Computed values

rev-vdW-DF2 gives the reaction SiCl3I* → SiCl2I* + Cl* on Si-terminated tetragonal WSi2(112) a stretched Cl-Si bond length in the TS geometry (bond breaking) of 2.31 Å, a rigid-slab imaginary frequency at the first-order saddle point, given as a positive number of 85 cm-1, a Bader charge on the adsorbate in the transition state (net) of -0.49 e and a ΔE_ZPE‡ for the forward reaction of -0.05 eV.
rev-vdW-DF2 predicts that the reaction SiCl3I* → SiCl2I* + Cl* on Si-terminated TaSi2(10-12) has a stretched Cl-Si bond length in the TS geometry (bond breaking) of 2.17 Å, a rigid-slab imaginary frequency at the first-order saddle point, given as a positive number of 86 cm-1, a Bader charge on the adsorbate in the transition state (net) of -0.21 e and a ΔE_ZPE‡ for the forward reaction of -0.02 eV.
rev-vdW-DF2 predicts that SiHCl3(a) → SiHCl2(a) + Cl(a) on the W(110) facet (remark: it probably has a faster way to split; the saddle is mainly another motion than the bond's breaking) has a stretched Cl-Si bond length in the TS geometry (bond breaking) of 2.08 Å, a rigid-slab imaginary frequency at the first-order saddle point, given as a positive number of 153 cm-1, a Bader charge on the adsorbate in the transition state (net) of -0.21 e and a ΔE_ZPE‡ for the forward reaction of -0.01 eV.
rev-vdW-DF2 predicts that the reaction cyclo[CH(SiCl)CHCHCHCH]* → cyclo[CH(Si)CHCHCHCH]* + Cl* on Mo/Si-terminated tetragonal MoSi2(110) (remark: the saddle is mainly another motion than the bond's breaking) has a stretched Cl-Si bond length in the TS geometry (bond breaking) of 2.20 Å, a rigid-slab imaginary frequency at the first-order saddle point, given as a positive number of 29 cm-1, a Bader charge on the adsorbate in the transition state (net) of -0.39 e and a ΔE_ZPE‡ for the forward reaction of 0.00 eV.
rev-vdW-DF2 predicts that the reaction SiCl2* → SiCl* + Cl* on Si-terminated C54-TiSi2(111) (remark: the saddle has no imaginary mode on a rigid slab; the surface itself rearranges) has a stretched Cl-Si bond length in the TS geometry (bond breaking) of 2.44 Å, a Bader charge on the adsorbate in the transition state (net) of -0.64 e and a ΔE_ZPE‡ for the forward reaction of -0.02 eV.
rev-vdW-DF2 predicts that the surface dissociation step SiCl2* + * → SiCl* + Cl* on Ni/Si-terminated NiSi(111) has a stretched Cl-Si bond length in the TS geometry (bond breaking) of 2.42 Å, a rigid-slab imaginary frequency at the first-order saddle point, given as a positive number of 29 cm-1, a Bader charge on the adsorbate in the transition state (net) of -0.38 e and a ΔE_ZPE‡ for the forward reaction of -0.02 eV.
rev-vdW-DF2 predicts that the reaction SiH2Cl2* → SiH2Cl* + Cl* on Co/Si-terminated CoSi(100) precovered with 20.5 Co per nm² (1.17 nm² cell) (remark: the saddle is mainly another motion than the bond's breaking; further bonds break past the saddle) has a stretched Cl-Si bond length in the TS geometry (bond breaking) of 2.09 Å, a rigid-slab imaginary frequency at the first-order saddle point, given as a positive number of 23 cm-1, a Bader charge on the adsorbate in the transition state (net) of -0.04 e and a ΔE_ZPE‡ for the forward reaction of -0.02 eV.
rev-vdW-DF2 predicts that the Cl-loss step SiHCl3* → SiHCl2* + Cl* on the ScSi(010) slab (Sc/Si-terminated, bulk cell edges c < a < b) (remark: it probably has a faster way to split; an earlier saddle may be higher; a reactant or product has no intact minimum) has a stretched Cl-Si bond length in the TS geometry (bond breaking) of 3.38 Å, a rigid-slab imaginary frequency at the first-order saddle point, given as a positive number of 36 cm-1 and a Bader charge on the adsorbate in the transition state (net) of -1.52 e.
rev-vdW-DF2 gives Cl atom transfer from adsorbed SiClI3 to the Si-terminated NiSi2(111) surface, leaving SiI3* (remark: a lower path, on which other bonds change too, may exist) a stretched Cl-Si bond length in the TS geometry (bond breaking) of 2.50 Å, a rigid-slab imaginary frequency at the first-order saddle point, given as a positive number of 143 cm-1, a Bader charge on the adsorbate in the transition state (net) of -0.55 e and a ΔE_ZPE‡ for the forward reaction of -0.04 eV.
rev-vdW-DF2 predicts that Cl loss from SiBrCl2* to give SiBrCl* and Cl* on the Si-terminated (210) facet of TiSi (axis convention b < c < a) has a stretched Cl-Si bond length in the TS geometry (bond breaking) of 2.88 Å, a rigid-slab imaginary frequency at the first-order saddle point, given as a positive number of 100 cm-1, a Bader charge on the adsorbate in the transition state (net) of -0.87 e and a ΔE_ZPE‡ for the forward reaction of -0.01 eV.
rev-vdW-DF2 gives Cl atom transfer from adsorbed SiBrCl3 to the Si-terminated Mo3Si(110) surface, leaving SiBrCl2* (remark: DFT didn't follow the whole path) a stretched Cl-Si bond length in the TS geometry (bond breaking) of 2.12 Å, a rigid-slab imaginary frequency at the first-order saddle point, given as a positive number of 88 cm-1, a Bader charge on the adsorbate in the transition state (net) of -0.23 e and a ΔE_ZPE‡ for the forward reaction of -0.02 eV.